DD-r2SCAN gives a nearest-neighbor H_i–N_O pair in InGaZnO4 (P2/m, #10) (cation-ordered structure, O site coordinated by 2 Ga + 2 Zn, average distance 2.03 Å, total magnetic moment 1 μB for q = +1 and 0 μB for q = 0, metastable configuration for q = 0) (remark: one charge is never the lowest (negative U); the pair isn't bound at some charges; such barriers missed their lab check, and real ones can be far lower) a classical barrier for electron capture at charge state +1 (configuration-coordinate diagram) of 0.09 eV, a ΔEb for e⁻ capture (Marcus), initial charge state +1 of 0.08 eV, a classical thermal barrier for hole capture from the 1D configuration-coordinate model, starting charge state 0 of 0.36 eV and a Marcus barrier height for hole trapping at the defect with charge 0 of 0.12 eV. RPBE//r2SCAN+rVV10 predicts that the reaction Cu* + PMe3(g) → Cu(PMe3)* at a top Cu atom (originally bonded to 3 Br) on CuBr(110) surface (1.78 nm² slab cell) (remark: not checked against measurements; the whole slab distorted, so it may not be the real surface) has a ligand uptake energy (negative = exothermic) of -0.68 eV. r2SCAN meta-GGA predicts that a Zn atom (bonded to 4 O; 2.84 Å from the defect) at an O vacancy (charge 0; the missing O was bonded to 1 Ga and 3 Zn; nearest metals Zn at 1.4 Å, Ga at 1.7 Å, Zn at 2.5 Å, Zn at 2.7 Å and Zn at 2.8 Å) in amorphous Ga-Zn oxide (Ga:Zn = 1:2) (remark: not checked against measurements; a learned potential made the glass; with the core hole its sign may differ) has an initial-state zinc 1s core-electron binding energy minus its mean value in the film without defects of -0.14 eV and a ΔEB(Zn 1s, initial state) with respect to the same site in the defect-free cell of -0.25 eV. DFT (PBEsol) predicts that a 2-atom Mg cluster on monolayer h-BN (lowest form found, unreacted with the surface) (remark: the same calculation in r2SCAN+rVV10 missed its lab check) has a per-atom dissociation energy of the supported cluster into isolated adatoms of 0.09 eV, a single-atom removal energy, referenced to an isolated adatom on the surface of 0.18 eV, a formation energy per atom with respect to bulk metal of 1.56 eV and an E_bind per atom, free-atom reference (positive = stable) of 0.15 eV.